First-principles data

KAlTi3O8 (Cm) by the study of doping limits (r2SCAN, against HSE06's band edges) => n-type dopability limit below the conduction-band minimum (CBM) 0.40 eV, p-type Fermi-level pinning energy above the valence-band maximum 2.14 eV
(113)-oriented Pt5SiSn surface (P4/mmm) by r²SCAN => work function φ 5.04 eV
AlAsSZn (Pmn2_1) by r²SCAN => formation energy from the elements -0.80 eV/atom
La3LiMnO7 (P2_1/m) by r2SCAN+U => bulk elastic modulus 127 GPa